LiLa₂CuO₂S₂ (space group P4̄m2)
functional: SevenNet-0 (machine-learned potential)
modulus of rigidity (Hill average): 37.22 GPa
Young's modulus (Voigt–Reuss–Hill average): 95.79 GPa
stiffness matrix element C11: 142.5 GPa
stiffness matrix element C12: 47.14 GPa
stiffness matrix element C13: 49.64 GPa
stiffness matrix element C33: 102.9 GPa

TaRhPtMn (space group I-4m2)
functional: MACE-MPA-0 (machine-learned potential)
modulus of rigidity (Hill average): 90.22 GPa
Young's modulus (Voigt–Reuss–Hill average): 236.3 GPa
maximum phonon frequency at Γ (simulation cell): 205.1 cm-1
polycrystalline Poisson's ratio ν (Hill average): 0.309
polycrystalline longitudinal elastic wave velocity vl: 4.743 km s⁻¹
speed of sound (shear waves, polycrystal): 2.492 km s⁻¹

CaRh₃SnGe (space group P6̄m2)
functional: PBEsol
modulus of rigidity (Hill average): 65.02 GPa
Young's modulus (Voigt–Reuss–Hill average): 168.6 GPa
stiffness matrix element C11: 192.2 GPa
stiffness matrix element C12: 74.69 GPa
stiffness matrix element C13: 118.8 GPa
stiffness matrix element C33: 291.4 GPa

Zr₃Se₂S (space group R32)
functional: GFN1-xTB (tight binding)
modulus of rigidity (Hill average): 31.44 GPa
Young's modulus (Voigt–Reuss–Hill average): 79.45 GPa
maximum phonon frequency at Γ (simulation cell): 198.1 cm-1
alloy formation enthalpy from the P6̄m2 parent compounds ZrS and ZrSe: -12.34 meV/atom
polycrystalline Poisson's ratio ν (Hill average): 0.263
polycrystalline longitudinal elastic wave velocity vl: 4.035 km s⁻¹